DFT results

crystal; space group; system; functional; average nearest-neighbor distance [Å]; geometric slab thickness excluding atomic radii [Å]; minimum distance between any two atoms [Å]
ordered In0.5Al0.5P0.25Sb0.75; Cm; (010) slab, 6.6 Å film; HSE06; 2.559; 5.089; 2.317